Cs3NaPu2O9 in P-3m1; r2SCAN meta-GGA; electron effective mass m_n* (density of states): 7.0 m_0; effective density of states for electrons at T = 300 K: 4.6e+20 cm^-3; energy of the next same-spin conduction band above the lowest conduction band: 0.00 eV; hole effective mass: 3.9 m_0; density-of-states mass m_d* for holes: 9.0 m_0; effective density of states at the valence band edge at 300 K: 6.8e+20 cm^-3